{"formula": "AlAsSiS", "case": "atomically thin sheet", "xc": "DFT-r2SCAN", "calculated widest gap near the Fermi level [eV]": 2.122, "calculated gap between filled and empty levels [eV]": 2.122}
{"formula": "Sr2CaAu", "sg": "Pnma", "case": "(010) surface, 15.5 Å film", "xc": "r²SCAN+SOC", "density of states within about 0.2 eV of the Fermi level [states/eV per atom]": 0.895}
{"formula": "Co4AlB", "sg": "I422", "xc": "OFR2", "calculated band gap [eV]": 0.0}
{"formula": "RuCo3Ge3Si", "sg": "R3", "case": "neutral germanium vacancy (V_Ge), vs. pure elements, 32 atoms/cell", "xc": "PET-OMat-S (machine-learned potential)", "formation energy [eV]": 1.6}
{"formula": "MgBrAt", "sg": "C2/m", "xc": "HSE06+D3", "calculated smallest direct gap [eV]": 3.575}
{"formula": "(10-11)-oriented Ni6Ga8Al surface", "sg": "R-3", "case": "t_film = 11.1 Å", "xc": "MACE-MPA-0 (machine-learned potential)", "surface energy [J/m2]": 1.4}
{"formula": "Ir3PtAl4", "sg": "P4/mmm", "case": "neutral hydrogen in an interstitial position (H_i), 32-atom supercell", "xc": "DFT-r2SCAN", "density of states within about 0.4 eV of the Fermi level [states/eV per atom]": 0.187}
{"formula": "(11-20)-oriented ordered Sc2In0.5Ga0.5N surface", "sg": "P-6m2", "case": "t_film = 6.4 Å", "xc": "HISS", "density of states within about 0.2 eV of the Fermi level [states/eV per atom]": 0.447}
{"formula": "ordered In0.25Al0.75P0.75As0.25", "sg": "C2", "case": "neutral indium vacancy (V_In), vs. pure elements, 48 atoms/cell", "xc": "DFT-PBEsol", "formation energy [eV]": 2.9}
{"formula": "LaNi3Zn2", "sg": "Cmcm", "xc": "vdW-DF3-opt2", "density of states within about 0.4 eV of the Fermi level [states/eV per atom]": 0.730}
{"formula": "tetragonal YC2", "sg": "I4/mmm", "case": "N substituting for C, 1 in 16", "xc": "DFT-PBEsol", "substitution energy [eV]": -1.4}
{"formula": "full-Heusler TiMn2Ge", "sg": "Fm-3m", "xc": "DFT-r2SCAN", "remark": "doubtful: it includes the strain energy of another functional's geometry", "formation energy [eV/atom]": -0.2}
{"formula": "NbVS5", "sg": "P21/m", "case": "W substituting for V, 1 in 4", "xc": "PBEsol+DMFT", "largest lasting moment of a d shell in the paramagnet [μB]": 1.115, "largest instantaneous moment of a d shell [μB]": 2.061}
{"formula": "Hf5SnSb2", "sg": "I4/mcm", "xc": "SevenNet-l3i5 (machine-learned potential)", "formation energy [eV/atom]": -0.5}
{"formula": "Ag2GeSeTe2", "sg": "Cm", "case": "boron substitutional on germanium (B_Ge), 1 in every 6 substituted", "xc": "DFT-PBEsol", "substitution energy [eV]": 0.9}
{"formula": "LiScAs2O7", "sg": "C2", "case": "nitrogen substitutional on oxygen (N_O) (site 1 of 4), 1 in every 21 substituted", "xc": "DFT-HSE06", "calculated gap between filled and empty levels [eV]": 2.959, "net spin moment of the cell [μB]": 1, "largest spin moment on one atom [μB]": 0.672}
{"formula": "TaMoAs2", "sg": "P-3m1", "case": "(10-10) surface, 8.6 Å film", "xc": "DFT-HSE06", "density of states within about 0.2 eV of the Fermi level [states/eV per atom]": 0.588}
{"formula": "ScIrBi", "sg": "F-43m", "case": "(110) surface, 4.5 Å film", "xc": "DFT-r2SCAN", "density of states within about 0.2 eV of the Fermi level [states/eV per atom]": 0.973}
{"formula": "Sc5RhIn4", "sg": "P4/mmm", "case": "(110) surface, 8.9 Å film", "xc": "DFT-r2SCAN", "largest spin moment on one atom [μB]": 0.382}
{"formula": "Ir2Al3", "sg": "P-3m1", "case": "neutral aluminum vacancy (V_Al) (6-fold site), Al-rich limit, 45-atom supercell", "xc": "OFR2", "remark": "doubtful: it includes the strain energy of another functional's geometry", "formation energy [eV]": 3.1}
{"formula": "HSbS2", "sg": "P-1", "case": "neutral hydrogen vacancy (V_H), vs. pure elements, 32 atoms/cell", "xc": "r²SCAN+D3(BJ)", "formation energy [eV]": 1.1}
{"formula": "(100)-oriented InAu3Sn surface", "sg": "Pmmn", "case": "t_film = 5.5 Å", "xc": "BLYP", "remark": "doubtful", "density of states within about 0.2 eV of the Fermi level [states/eV per atom]": 0.461}
{"formula": "(100)-oriented Sc5Sb4S surface", "sg": "I4/mmm", "case": "t_film = 6.0 Å", "xc": "HSEsol", "calculated band gap [eV]": 0.0}
{"formula": "(110)-oriented Ag2HgGeS2Te2 surface", "sg": "Fmm2", "case": "t_film = 9.0 Å", "xc": "DFT-PBEsol", "remark": "doubtful: the cells may differ in a second way, such as a distortion that only some of them made, so their differences needn't come from the stated change", "surface energy [J/m2]": 0.3}